Calculations on TiTaNb₄N₆ (P3m1) (strained +2.25% in shear between [0001] and [11̄00]) with DFT (PBE) yield a ⟨d_NN⟩ of 2.195 angstrom, a shortest N–neighbor distance in the first coordination shell of 2.147 angstrom and a maximum first-shell bond length around nitrogen of 2.260 angstrom.